Simulation summary

formula	space group	lab value	functional	formation enthalpy [eV atom⁻¹]
CInZr2 MAX phase	-	-	rev-vdW-DF2	-0.8
BaGa4Se7	Pc	-	RPBE	-0.8
H3InO3	R-3	H3InO3 (Im-3): formation enthalpy = -895.4 kJ/mol (298 K)	SCAN	-1.4
CaOSZn	P63mc	-	B3LYP	-2.1